DFT results

r²SCAN predicts that rhombohedral ordered HfSb0.5As0.5 in R3m has an interband ε2 (0.5 eV) of 46, an interband ε2 (0.75 eV) of 55, an interband ε2 (1 eV) of 37, an interband ε2 (1.25 eV) of 28, an interband ε2 (1.5 eV) of 23 and an interband ε2 (2 eV) of 20.

r²SCAN predicts that orthorhombic scandium rhodium silicide Sc3Rh2Si3 in Cmcm has a states at the Fermi level per eV per atom of its element (Sc 3d) of 0.53, a states at the Fermi level per eV per atom of its element (Rh 4d) of 0.49 and a states at the Fermi level per eV per atom of its element (Si 3p) of 0.25.

r²SCAN gives G-type lanthanum disilicate an elastic constant (C46) of -7.1 GPa.

r²SCAN gives ZnAlCr4S8 in F-43m a shear modulus of 44.7 GPa, a Young's modulus of 115 GPa, a Poisson ratio of 0.29, a density of 3.69 g/cm³, a hydrostatic bulk modulus of 90.2 GPa and a universal anisotropy index of 0.21.